| formula | symmetry | system | method | remark | m_e* [m_0] | observed |
|---|---|---|---|---|---|---|
| orthorhombic perovskite strontium stannate | Pnma | - | PBE+D3 | - | 0.43 | - |
| Ga2Al3As5 | I-4m2 | +1.6% biaxial strain in the (001) plane | r2SCAN+D3(BJ) | - | 0.15 | - |
| Li16Ta2N8O | R-3 | +1.5% biaxial strain in the (0001) plane, other dimensions held | PBE | - | 0.81 | - |
| HfPtS2Se2 | P2/m | - | LDA | doubtful | 0.45 | - |
| ZnS | P3m1 | - | PBE | - | 0.17 | ZnS (hexagonal (C6v)): electron mass = 0.28 m_e (single crystal) |
| WMoO6 | Pmma | -2% biaxial strain in the (100) plane | PBE | doubtful: the gap is so narrow that the bands may be inverted | 0.23 | - |
| Si2GeO6 | C222 | - | PBE+D3(BJ) | - | 0.54 | - |
| Al3GaSb2As2 | Cmm2 | - | PBE | doubtful | 0.13 | - |
| HfTiO4 (hafnium titanate) | Pmc21 | +1.5% biaxial strain in the (100) plane | AM05 | - | 1.38 | - |
| ZrGe3O8 | C222 | +1% biaxial strain in the (001) plane | PBE | - | 0.38 | - |
| Zn4SSe2Te | P3m1 | +1.6% biaxial strain in the (0001) plane | revPBE | - | 0.12 | - |
| CSi5N8 | I-4 | -1% uniaxial strain along [001] | GFN1-xTB (tight binding) | - | 0.95 | - |
| Zr3Si3N8 | R3 | - | LDA | - | 1.14 | - |
| PbSiP2 | R3m | - | PBE | doubtful: the gap is so narrow that the bands may be inverted | 0.32 | - |
| W2SSe3 | Pmn21 | -1.5% biaxial strain in the (001) plane | GFN1-xTB (tight binding) | doubtful | 0.51 | - |
| Cd2ZnSeTe2 | Imm2 | +2% biaxial strain in the (100) plane | GLLB-SC | - | 0.08 | - |
| CsPb2Br5 | I4/mcm | - | PBEsol+D3 | doubtful | 0.46 | - |
| Y2GeMoS8 | I-4m2 | - | PBE | - | 0.53 | - |
| Sc2InN3 | P-3m1 | +1% uniaxial strain along [0001] | PBEsol | - | 0.48 | - |
| Hf3TiO8 | P-43m | - | MS2 | - | 2.19 | - |
| RbMgBi | P4/nmm | on the lattice of KMgBi | revTPSS | - | 0.08 | - |
| Sc2B3N5 | Fmm2 | - | rev-vdW-DF2 | - | 0.43 | - |
| LiAgF2 | Cm | -1.6% uniaxial strain along [100] | AM05 | - | 0.75 | - |
| orthorhombic zinc germanium nitride | - | -1% biaxial strain in the (001) plane | PBE | - | 0.18 | - |